Al2B6N5P3 in P3m1 / TM (remark: doubtful: it includes the strain energy of another functional's geometry) / ΔHf -0.5 eV atom⁻¹